LaAg2InO4 (P-3m1, No. 164); SevenNet-0 (machine-learned potential); heat of formation -1.59 eV/atom
PbSn4Te5 (R-3m, No. 166); rSCAN (remark: doubtful: it includes the strain energy of another functional's geometry); heat of formation -0.30 eV/atom
Mg2CdO3 (P-6m2, No. 187); AM05 (remark: doubtful: it includes the strain energy of another functional's geometry); heat of formation -1.95 eV/atom
Hf3NbCN3 (Amm2, No. 38); GGA-PBEsol; heat of formation -1.54 eV/atom